Calculated properties

DFT-r2SCAN predicts that bulk SnO2 (P42/mnm) in which Zr substitutes for 4.17 mol% of the Sn (dopant density 1.1×10²¹ cm⁻³) (neutral dopants arranged periodically, fixed undoped r2SCAN cell, without spin-orbit interaction) (remark: not checked against measurements) has a root-mean-square matrix element for electron scattering by dopants, multiplied by the cell volume, at wavevector transfer 0.65 Å⁻¹ and 1.50 eV from the band edge of 62 eV Å³.
TASK on r²SCAN geometries predicts that InGaZnO4 (R3m) with La on 25% of the Zn sites (3.1×10²¹ cm⁻³) (crystal with Ga and Zn in separate layers, periodic array of neutral dopants, at the undoped r2SCAN lattice, no spin-orbit coupling) (remark: not checked against measurements) has a root-mean-square matrix element for electron scattering by dopants, multiplied by the cell volume, at wavevector transfer 1.12 Å⁻¹ and 2.69 eV from the band edge of 52 eV Å³.
LAK on r²SCAN geometries predicts that zirconium-doped R3m InGaZnO4 with a dopant concentration of 3.1×10²¹ cm⁻³ (25% of the zinc sites) (crystal with separate Ga and Zn layers, neutral dopants in a periodic supercell, undoped r2SCAN lattice parameters, without SOC) (remark: not checked against measurements) has a root-mean-square matrix element for electron scattering by dopants, multiplied by the cell volume, at wavevector transfer 1.12 Å⁻¹ and 2.69 eV from the band edge of 22 eV Å³.
DFT-r2SCAN gives 4H-SiC (P63mc) with As on 6.25% of the Si sites (3.0×10²¹ cm⁻³) (periodic array of neutral dopants, site beside 4 C (quasi-cubic), at the undoped r2SCAN lattice, site symmetry 3m, no spin-orbit coupling) (remark: not checked against measurements; another form is close in energy, and other methods may prefer it) a root-mean-square matrix element for electron scattering by dopants, multiplied by the cell volume, at wavevector transfer 1.18 Å⁻¹ and 0.00 eV from the band edge of 18 eV Å³.
TASK on r²SCAN geometries predicts that InAs (F-43m) with 6.25% of the As atoms replaced by Bi (1.1×10²¹ cm⁻³) (periodically repeated neutral impurity, at the pure host's r2SCAN+rVV10 lattice constants, SOC not included) (remark: not checked against measurements) has a root-mean-square matrix element for electron scattering by dopants, multiplied by the cell volume, at wavevector transfer 1.03 Å⁻¹ and 1.19 eV from the band edge of 23 eV Å³.
HSE06 on r²SCAN geometries gives In2O3:Sc (Ia-3, [Sc] = 9.5×10²⁰ cm⁻³, 3.12% of In sites) (neutral impurity under periodic boundary conditions, site surrounded by 6 O, site-symmetry group 2, cell held at the undoped r2SCAN lattice, without spin-orbit coupling) (remark: not checked against measurements; another form is close in energy, and other methods may prefer it) a root-mean-square matrix element for electron scattering by dopants, multiplied by the cell volume, at wavevector transfer 0.62 Å⁻¹ and 1.21 eV from the band edge of 54 eV Å³.
TASK on r²SCAN geometries predicts that In2O3 (Ia-3) with Si on 3.12% of the In sites (9.5×10²⁰ cm⁻³) (periodic array of neutral dopants, site beside 6 O, at the undoped r2SCAN lattice, site symmetry -3, no spin-orbit coupling) (remark: not checked against measurements; another form is close in energy, and other methods may prefer it) has a root-mean-square matrix element for electron scattering by dopants, multiplied by the cell volume, at wavevector transfer 0.62 Å⁻¹ and 1.21 eV from the band edge of 15 eV Å³.
HSE06 on r²SCAN geometries predicts that 3C-SiC (F-43m) with As on 3.12% of the C sites (1.5×10²¹ cm⁻³) (periodic array of neutral dopants, at the undoped r2SCAN lattice, no spin-orbit coupling) (remark: not checked against measurements) has a root-mean-square matrix element for electron scattering by dopants, multiplied by the cell volume, at wavevector transfer 1.44 Å⁻¹ and 0.00 eV from the band edge of 110 eV Å³.
TASK on r²SCAN geometries predicts that tin-doped R3m InGaZnO4 with a dopant concentration of 1.4×10²¹ cm⁻³ (11.1% of the indium sites) (crystal with separate Ga and Zn layers, neutral dopants in a periodic supercell, undoped r2SCAN lattice parameters, without SOC) (remark: not checked against measurements) has a root-mean-square matrix element for electron scattering by dopants, multiplied by the cell volume, at wavevector transfer 0.73 Å⁻¹ and 1.51 eV from the band edge of 46 eV Å³.
HSE06 on r²SCAN geometries predicts that Te-doped GaAs (F-43m, 6.9×10²⁰ cm⁻³, 3.12% of As sites substituted) (neutral dopants arranged periodically, fixed undoped r2SCAN cell, without spin-orbit interaction) (remark: not checked against measurements) has a root-mean-square matrix element for electron scattering by dopants, multiplied by the cell volume, at wavevector transfer 0.96 Å⁻¹ and 0.42 eV from the band edge of 38 eV Å³.
TASK on r²SCAN geometries predicts that β-Ga2O3 (C2/m) containing W_Ga defects at 9.5×10²⁰ cm⁻³ (2.5% of all Ga sites) (neutral dopant in a periodic supercell, site coordinated by 6 O, undoped r2SCAN lattice parameters, without SOC) (remark: not checked against measurements) has a root-mean-square matrix element for electron scattering by dopants, multiplied by the cell volume, at wavevector transfer 0.67 Å⁻¹ and 1.19 eV from the band edge of 32 eV Å³.
LAK on r²SCAN geometries gives the P-4m2 phase of Si3Ge in which tellurium substitutes for 12.5% of the germanium atoms (1.5×10²¹ dopants per cm³) (ordered alloy, periodically repeated neutral dopants, lattice constants fixed at the undoped r2SCAN values, no SOC) (remark: not checked against measurements) a root-mean-square matrix element for electron scattering by dopants, multiplied by the cell volume, at wavevector transfer 1.14 Å⁻¹ and 0.20 eV from the band edge of 160 eV Å³.
LAK on r²SCAN geometries predicts that In2O3:Hf (Ia-3, [Hf] = 9.5×10²⁰ cm⁻³, 3.12% of In sites) (neutral impurity under periodic boundary conditions, site surrounded by 6 O, site-symmetry group 2, cell held at the undoped r2SCAN lattice, without spin-orbit coupling) (remark: not checked against measurements; another form is close in energy, and other methods may prefer it) has a root-mean-square matrix element for electron scattering by dopants, multiplied by the cell volume, at wavevector transfer 0.62 Å⁻¹ and 1.21 eV from the band edge of 31 eV Å³.
TASK on r²SCAN geometries predicts that Te-doped GaN (P63mc, 2.08% of N sites substituted, 9.2×10²⁰ cm⁻³) (neutral dopants arranged periodically, fixed undoped r2SCAN cell, without spin-orbit interaction) (remark: not checked against measurements) has a root-mean-square matrix element for electron scattering by dopants, multiplied by the cell volume, at wavevector transfer 0.61 Å⁻¹ and 1.21 eV from the band edge of 120 eV Å³.
LAK on r²SCAN geometries gives β-Ga2O3 (C2/m) containing Zr_Ga defects at 9.5×10²⁰ cm⁻³ (2.5% of all Ga sites) (neutral dopant in a periodic supercell, site coordinated by 6 O, undoped r2SCAN lattice parameters, without SOC) (remark: not checked against measurements) a root-mean-square matrix element for electron scattering by dopants, multiplied by the cell volume, at wavevector transfer 0.67 Å⁻¹ and 1.19 eV from the band edge of 17 eV Å³.
DFT-r2SCAN predicts that In2O3:Ta (Ia-3, [Ta] = 9.5×10²⁰ cm⁻³, 3.12% of In sites) (neutral impurity under periodic boundary conditions, site surrounded by 6 O, site-symmetry group 2, cell held at the undoped r2SCAN lattice, without spin-orbit coupling) (remark: not checked against measurements; another form is close in energy, and other methods may prefer it) has a root-mean-square matrix element for electron scattering by dopants, multiplied by the cell volume, at wavevector transfer 0.62 Å⁻¹ and 1.21 eV from the band edge of 26 eV Å³.
TASK on r²SCAN geometries gives bulk SnO2 (P42/mnm) in which Ta substitutes for 6.25 mol% of the Sn (dopant density 1.7×10²¹ cm⁻³) (neutral dopants arranged periodically, fixed undoped r2SCAN cell, without spin-orbit interaction) (remark: not checked against measurements; dopant states pin the Fermi level, so the carrier count is an estimate) a root-mean-square matrix element for electron scattering by dopants, multiplied by the cell volume, at wavevector transfer 0.82 Å⁻¹ and 1.90 eV from the band edge of 40 eV Å³.
TASK on r²SCAN geometries predicts that Zn-site-doped ZnO (P63mc, [La]/([La]+[Zn]) = 6.25%, N_La = 2.6×10²¹ cm⁻³) (neutral dopants arranged periodically, fixed undoped r2SCAN cell, without spin-orbit interaction) (remark: not checked against measurements) has a root-mean-square matrix element for electron scattering by dopants, multiplied by the cell volume, at wavevector transfer 0.60 Å⁻¹ and 1.05 eV from the band edge of 66 eV Å³.
TASK on r²SCAN geometries predicts that Bi-substituted Ge (Fd-3m, dopant site fraction 3.12%, dopant density 1.4×10²¹ cm⁻³) (regularly spaced neutral dopants, constrained to the pristine r2SCAN cell, no SO coupling, CBM assigned to the L point) (remark: not checked against measurements) has a root-mean-square matrix element for electron scattering by dopants, multiplied by the cell volume, at wavevector transfer 1.11 Å⁻¹ and 0.03 eV from the band edge of 59 eV Å³.
TASK on r²SCAN geometries predicts that bulk Si (Fd-3m) containing Sn_Si defects at a site fraction of 0.781% (3.9×10²⁰ cm⁻³) (neutral dopants arranged periodically, fixed undoped r2SCAN cell, without spin-orbit interaction) (remark: not checked against measurements) has a root-mean-square matrix element for electron scattering by dopants, multiplied by the cell volume, at wavevector transfer 0.58 Å⁻¹ and 0.04 eV from the band edge of 15 eV Å³.
DFT-r2SCAN predicts that InAs (F-43m) with Tl on 6.25% of the In sites (1.1×10²¹ cm⁻³) (periodic array of neutral dopants, at the undoped r2SCAN+rVV10 lattice, no spin-orbit coupling) (remark: not checked against measurements) has a root-mean-square matrix element for electron scattering by dopants, multiplied by the cell volume, at wavevector transfer 1.03 Å⁻¹ and 1.19 eV from the band edge of 61 eV Å³.
LAK on r²SCAN geometries gives Sn-substituted Ge (Fd-3m, dopant site fraction 3.12%, dopant density 1.4×10²¹ cm⁻³) (regularly spaced neutral dopants, constrained to the pristine r2SCAN cell, no SO coupling, CBM assigned to the L point) (remark: not checked against measurements) a root-mean-square matrix element for electron scattering by dopants, multiplied by the cell volume, at wavevector transfer 1.11 Å⁻¹ and 0.03 eV from the band edge of 35 eV Å³.
DFT-r2SCAN gives β-Ga2O3 (C2/m) with Ti on 2.5% of the Ga sites (9.5×10²⁰ cm⁻³) (periodic array of neutral dopants, site beside 6 O, at the undoped r2SCAN lattice, no spin-orbit coupling) (remark: not checked against measurements; dopant states pin the Fermi level, so the carrier count is an estimate) a root-mean-square matrix element for electron scattering by dopants, multiplied by the cell volume, at wavevector transfer 0.67 Å⁻¹ and 1.19 eV from the band edge of 31 eV Å³.
TASK on r²SCAN geometries predicts that β-Ga2O3 (C2/m) containing Al_Ga defects at 9.5×10²⁰ cm⁻³ (2.5% of all Ga sites) (uncharged dopants in a regular array, each next to 6 oxygen atoms, r2SCAN lattice as before doping, mirror-only site symmetry, SOC ignored) (remark: not checked against measurements; another form is close in energy, and other methods may prefer it) has a root-mean-square matrix element for electron scattering by dopants, multiplied by the cell volume, at wavevector transfer 0.67 Å⁻¹ and 1.19 eV from the band edge of 30 eV Å³.